Computed values

Formula	Case	Theory	Remark	Result
bare Ru(0001)	C atom (in C8H8O2Ru; bonded to 2 H and 2 C; one of 2 alike) of reacted tricarbonyl(1,3-cyclohexadiene)ruthenium (split into C8H8O2Ru (on Ru) and CO (on Ru)), coverage 0.99 per nm²	r2SCAN ΔSCF on r2SCAN+rVV10 geometries	its lab check passed, but had no case like this; other products may be lower; a charge-transfer final state, so the main line may lie higher	C 1s core-level binding energy (CLBE, Fermi-level reference, aligned to one measured peak) 284.54 eV
a-SiO2 with CH3 bonded to surface Si at 4.1 groups/nm²	C atom (in a molecule with no bond to the surface; bonded to 2 H, O and C; one of 3 alike) of intact adsorbed (3-aminopropyl)triethoxysilane, 0.69 nm⁻² coverage	r2SCAN ΔSCF on r2SCAN+rVV10 geometries	its lab check passed, but had no case like this; one small patch, and a learned potential made the glass	BE(C 1s) relative to E_vac of the surface prior to adsorption (single-line experimental calibration) 291.58 eV
O(2×1)/Mo(110) with threefold-hollow adsorption at θ_O = 0.5	C atom (bonded to 2 H and C, and to 3 Mo of the surface) of intact adsorbed C2H4, 0.89 nm⁻² coverage	r2SCAN ΔSCF on r2SCAN+rVV10 geometries	a bond of the surface opens	C 1s core-level binding energy (CLBE, Fermi-level reference, aligned to one measured peak) 283.97 eV
pristine monoclinic HfO2(-111)	C atom (in C2H6N; bonded to 3 H and N; C-N 1.46 Å) of reacted SiMe2(NMe2)2 (split into C4H12NSi (on Hf and O) and C2H6N (on Hf)), 0.76 nm⁻² coverage	r2SCAN ΔSCF on r2SCAN+rVV10 geometries	its lab check passed, but had no case like this; other products may be lower	BE(C 1s) relative to E_vac of the surface prior to adsorption (single-line experimental calibration) 290.22 eV
pristine α-Al2O3(0001)	C atom (bonded to 3 H and Si; one of 3 alike) of intact adsorbed SiMe3Cl, 0.73 nm⁻² coverage	r2SCAN ΔSCF on r2SCAN+rVV10 geometries	its lab check passed, but had no case like this; at best metastable, as a reacted form is lower	BE(C 1s) relative to E_vac of the surface prior to adsorption (single-line experimental calibration) 289.76 eV